r2SCAN run on Zr₂Fe₃Ge (P6₃/mmc), (10-10) facet, outermost layer 2 Ge, subsurface 2 Fe and, on the other side, outermost layer 2 Fe, subsurface Zr₂Fe finished: γ_avg = 2.24 J m⁻², directionally averaged mean tensile surface stress f = 0.8 N/m
r2SCAN+U run on SrNiRuO₆ (C2), (021) facet, outermost layer O, subsurface 2 O and, on the other side, outermost layer O, subsurface Ni finished: γ_avg = 0.68 J m⁻², directionally averaged mean tensile surface stress f = -0.1 N/m